r2SCAN on r2SCAN+rVV10 geometries run on free-standing (101) slab of tetragonal (P42/nmc) HfO2 with 6 cation layers, indexed on a 3.6 × 3.6 × 5.2 Å cell, bare, doped with 2 La for Hf and 1 O vacancy per 45 Å² cell, dopants in the outermost cation layer (remark: the same calculation in r2SCAN+rVV10 missed its lab check; the doped film is only metastable; includes the doped film's leaving its phase with the dopants in the middle) finished: E_seg(La) relative to mid-slab sites (negative if the segregated site is preferred) = -0.545 eV per La
LDA on r2SCAN+rVV10 geometries run on free-standing (101) slab of tetragonal (P42/nmc) Hf0.5Zr0.5O2 with 6 cation layers, indexed on a 3.6 × 3.6 × 5.2 Å cell, Hf and Zr in alternate planes, bare, doped with 2 La for Hf and 1 O vacancy per 45 Å² cell, dopants in the outermost cation layer (remark: the same calculation in r2SCAN+rVV10 missed its lab check; the doped film is only metastable; includes the doped film's leaving its phase with the dopants in the middle) finished: E_seg(La) relative to mid-slab sites (negative if the segregated site is preferred) = -0.823 eV per La